r2SCAN+rVV10 gives Mo 4-mer on Si(111) with a complete CH3 termination of one CH3 on every top Si atom (most stable horizontal arrangement) (remark: may include a change of the surface itself) a minimum Mo–Mo distance within the cluster of 2.25 Å, a nearest-neighbor distance to a surface H atom of 2.41 Å, a Bader charge transfer from the cluster to the support (positive when the cluster loses electrons) of 0.15 e, a m_s of the cluster (Hirshfeld, net) of 0.0 μ_B and a cluster–support adhesion energy, E_adh (gas-phase cluster fixed in the adsorbed geometry as reference, positive for binding) of 0.82 eV.

r2SCAN+rVV10 gives a 5-atom Mo cluster on Al(111) (lowest flat-lying form) a minimum Mo–Mo distance within the cluster of 2.27 Å, a nearest-neighbor distance to a surface Al atom of 2.54 Å, a m_s of the cluster (Hirshfeld, net) of 0.4 μ_B and a cluster–support adhesion energy, E_adh (gas-phase cluster fixed in the adsorbed geometry as reference, positive for binding) of 11.31 eV.

RPBE gives molybdenum cluster containing 3 atoms, supported on cobalt(0001) (most stable horizontal arrangement) a minimum Mo–Mo distance within the cluster of 2.40 Å, a nearest-neighbor distance to a surface Co atom of 2.47 Å, a Bader charge transfer from the cluster to the support (positive when the cluster loses electrons) of 0.66 e, a m_s of the cluster (Hirshfeld, net) of 0.3 μ_B and a cluster–support adhesion energy, E_adh (gas-phase cluster fixed in the adsorbed geometry as reference, positive for binding) of 7.81 eV.

r2SCAN+rVV10 gives Mo_3 on clean GaAs(110) (lowest-energy structure found, surface reactions included) (remark: it reacts with the surface, and a lower structure may well be missing) a minimum Mo–Mo distance within the cluster of 2.20 Å, a nearest-neighbor distance to a surface Ga atom of 2.48 Å, a Bader charge transfer from the cluster to the support (positive when the cluster loses electrons) of 1.44 e, a m_s of the cluster (Hirshfeld, net) of 0.1 μ_B and a cluster–support adhesion energy, E_adh (gas-phase cluster fixed in the adsorbed geometry as reference, positive for binding) of 8.29 eV.

r2SCAN+rVV10 gives a 2-atom Mo cluster on TiN(111), with a full layer of O in the places of the next N, and H on one O in three (most stable horizontal arrangement) (remark: an idealized termination) a minimum Mo–Mo distance within the cluster of 2.05 Å, a nearest-neighbor distance to a surface O atom of 2.06 Å, a Bader charge transfer from the cluster to the support (positive when the cluster loses electrons) of 0.77 e, a m_s of the cluster (Hirshfeld, net) of 0.8 μ_B and a cluster–support adhesion energy, E_adh (gas-phase cluster fixed in the adsorbed geometry as reference, positive for binding) of 2.06 eV.

r2SCAN+rVV10 gives a 6-atom Mo cluster on monolayer MoTe2 (lowest heaped or upright form) a minimum Mo–Mo distance within the cluster of 2.38 Å, a nearest-neighbor distance to a surface Te atom of 2.65 Å, a Bader charge transfer from the cluster to the support (positive when the cluster loses electrons) of 0.92 e, a m_s of the cluster (Hirshfeld, net) of 0.7 μ_B and a cluster–support adhesion energy, E_adh (gas-phase cluster fixed in the adsorbed geometry as reference, positive for binding) of 5.32 eV.

r2SCAN+rVV10 gives a 4-atom Mo cluster on β-Si3N4(10-10) with 4.5 NH2 and 4.5 NH per nm² (lowest heaped or upright form) (remark: may include a change of the surface itself) a minimum Mo–Mo distance within the cluster of 2.20 Å, a nearest-neighbor distance to a surface N atom of 2.22 Å, a Bader charge transfer from the cluster to the support (positive when the cluster loses electrons) of 0.13 e, a m_s of the cluster (Hirshfeld, net) of 0.0 μ_B and a cluster–support adhesion energy, E_adh (gas-phase cluster fixed in the adsorbed geometry as reference, positive for binding) of 4.06 eV.

PBEsol gives a 2-atom Mo cluster on θ-TaN(0001), with a full layer of NH in the places of the next N (lowest heaped or upright form) (remark: an idealized termination) a minimum Mo–Mo distance within the cluster of 2.15 Å, a nearest-neighbor distance to a surface N atom of 2.02 Å, a Bader charge transfer from the cluster to the support (positive when the cluster loses electrons) of 0.84 e, a m_s of the cluster (Hirshfeld, net) of 2.6 μ_B and a cluster–support adhesion energy, E_adh (gas-phase cluster fixed in the adsorbed geometry as reference, positive for binding) of 3.53 eV.

r2SCAN+rVV10 predicts that molybdenum cluster (2 atoms) on α-phase Al2O3(0001) (fluorinated, 15.3 μ-F per nm²) (most stable structure that is 3D or stands on the surface) has a minimum Mo–Mo distance within the cluster of 2.01 Å, a nearest-neighbor distance to a surface F atom of 3.00 Å, a Bader charge transfer from the cluster to the support (positive when the cluster loses electrons) of 0.08 e, a m_s of the cluster (Hirshfeld, net) of 0.1 μ_B and a cluster–support adhesion energy, E_adh (gas-phase cluster fixed in the adsorbed geometry as reference, positive for binding) of 0.25 eV.

r2SCAN+rVV10 gives a 6-atom molybdenum cluster on the α-cristobalite SiO2(101) surface functionalized with 4.9 Si-CH3 groups/nm² (most stable structure that is 3D or stands on the surface) a minimum Mo–Mo distance within the cluster of 2.18 Å, a nearest-neighbor distance to a surface H atom of 2.17 Å, a Bader charge transfer from the cluster to the support (positive when the cluster loses electrons) of 0.21 e, a m_s of the cluster (Hirshfeld, net) of 0.0 μ_B and a cluster–support adhesion energy, E_adh (gas-phase cluster fixed in the adsorbed geometry as reference, positive for binding) of 1.59 eV.

r2SCAN+rVV10 predicts that Mo_6 adsorbed on a 2D h-BN monolayer (most stable horizontal arrangement) has a minimum Mo–Mo distance within the cluster of 2.16 Å, a nearest-neighbor distance to a surface N atom of 2.21 Å, a Bader charge transfer from the cluster to the support (positive when the cluster loses electrons) of 1.04 e, a m_s of the cluster (Hirshfeld, net) of 1.7 μ_B and a cluster–support adhesion energy, E_adh (gas-phase cluster fixed in the adsorbed geometry as reference, positive for binding) of 2.02 eV.

r2SCAN+rVV10 predicts that a 4-atom Mo cluster on monolayer 1T-HfS2 (lowest flat-lying form) (remark: the flat form isn't level) has a minimum Mo–Mo distance within the cluster of 2.28 Å, a nearest-neighbor distance to a surface S atom of 2.32 Å, a Bader charge transfer from the cluster to the support (positive when the cluster loses electrons) of 1.74 e, a m_s of the cluster (Hirshfeld, net) of 0.0 μ_B and a cluster–support adhesion energy, E_adh (gas-phase cluster fixed in the adsorbed geometry as reference, positive for binding) of 7.37 eV.